With r2SCAN+SOC, we obtain for PdCuAl$_2$ in #225 a calculated band gap of 0.00 eV.
With PBE0-1/3, we obtain for Se substituting for I (site 1 of 2) in S4O15I2 in P1 (25% Se) (remark: doubtful) a calculated widest gap near the Fermi level of 3.628 eV.
Calculations on a (100)-oriented surface of Zn$_2$SiO$_4$ (zinc silicate) in #121 (film thickness 4.7 Å) with HSE06 yield a calculated band gap of 4.42 eV. In experiments on bulk Zn2SiO4 (willemite, R-3), the band gap is 5.4 eV.
With mBJ, we obtain for cadmium substituting for lanthanum (Cd$_{La}$) in monoclinic lanthanum tantalate (1-in-4 replacement) a net spin moment of the cell of 1 μB and a largest spin moment on one atom of 0.646 μB.
With HSE06, we obtain for SrSnS$_2$ in #8 a shortest distance between two atoms of 2.621 Å.
With r2SCAN+D3(BJ), we obtain for CuNb$_2$O$_6$ (copper niobate) in #2 (remark: not the ground state; doubtful) a hole mass (harmonic mean over directions) of 1.270 m_e.
With HSE06, we obtain for a (010)-oriented BaSrCdPBi surface in #36 (film thickness 17.0 Å) a calculated smallest direct gap of 0.254 eV.
With PBEsol, we obtain for neutral phosphorus on the iron site (P$_{Fe}$) in hexagonal MnFeP in #189 (supercell of 27 atoms) a density of states within about 0.4 eV of the Fermi level of 0.732 states/eV per atom, a spin polarisation near the Fermi level of -10.80 %, a net spin moment of the cell of 28.31 μB and a largest spin moment on one atom of 2.654 μB.
With HSE06, we obtain for a neutral zirconium vacancy (V$_{Zr}$) in Zr$_3$Ti$_3$GeSi$_2$ in #157 (supercell of 27 atoms) a density of states within about 0.4 eV of the Fermi level of 0.551 states/eV per atom.
Calculations on Zr substituting for Ta in TaMoAs4 in Cm (1 in 6) with r2SCAN yield a substitution energy of -1.05 eV.
With PET-OMat-S (machine-learned potential), we obtain for CoNi$_5$PdSb in #24 a bulk modulus of 170 GPa.
With HSE06, we obtain for a (101)-oriented ordered Ti$_2$Ge$_{0.5}$Si$_{0.5}$ surface in #124 (film thickness 9.6 Å) a work function of 3.59 eV.